First-principles data

Compound & Method & Remark & Adatom adsorption energy E_ads (gas-phase atom as zero, negative if bound) [eV] \\
\hline
isolated In adatom on F-passivated Si(111) with one F per top-layer Si atom & rev-vdW-DF2 & the same calculation in r2SCAN+rVV10 missed its lab check on metal adatoms; an idealized termination & -1.750 \\
Rh adatom on single-layer 1T-PtSe2 & r2SCAN+rVV10 & this method missed its lab check on metal adatoms & -3.007 \\
a single Ti adatom on W(110) under 1.5% of biaxial tension & r2SCAN+rVV10 & this method missed its lab check on metal adatoms & -5.260 \\
single Co atom adsorbed on a pseudomorphic Ni bilayer on Cu(100) & DFT (PBEsol) & the same calculation in r2SCAN+rVV10 missed its lab check on metal adatoms; the added element's arrangement is assumed & -4.873 \\
Rh adatom on Fe(100) & r2SCAN+rVV10 & this method missed its lab check on metal adatoms & -5.931 \\
F adatom on Zn(0001) & r2SCAN+rVV10 & not checked against measurements & -4.090 \\
Mn/Ag(111) (single adatom, 3% biaxial compression) & r2SCAN+rVV10 & this method missed its lab check on metal adatoms & -1.897 \\
isolated W adatom on Al(111) whose top layer contains Mn at a fraction of 1/4 & r2SCAN+rVV10 & this method missed its lab check on metal adatoms; the adatom is metastable, as it's lower once it enters or rearranges the surface; the adatom is partly embedded, or the surface buckles under it; the added element's arrangement is assumed & -5.126 \\
Cr monomer on bare InP(110) & rev-vdW-DF2 & the same calculation in r2SCAN+rVV10 missed its lab check on metal adatoms; the adatom is metastable, as it's lower once it enters or rearranges the surface; it lies within the top layers, so is no ordinary adatom & -2.405 \\
isolated Co adatom on Ta(110) whose top layer contains Pt at a fraction of 1/4 & RPBE & the same calculation in r2SCAN+rVV10 missed its lab check on metal adatoms; the added element's arrangement is assumed & -3.990 \\
Mg adatom on Rh(110) & r2SCAN+rVV10 & this method missed its lab check on metal adatoms; the slab's magnetism may be an artefact & -3.191 \\
Cr monomer on bare InAs(110) & DFT (PBEsol) & the same calculation in r2SCAN+rVV10 missed its lab check on metal adatoms; the adatom is metastable, as it's lower once it enters or rearranges the surface; it lies within the top layers, so is no ordinary adatom & -2.582 \\
Ta/Ge(100)-p(2×2) (single adatom, clean surface with buckled dimers) & r2SCAN+rVV10 & this method missed its lab check on metal adatoms; it lies within the top layers, so is no ordinary adatom; may depend on the cell and k-mesh & -6.646 \\
Na monomer on bare TaC(100) & r2SCAN+rVV10 & this method missed its lab check on metal adatoms & -1.266 \\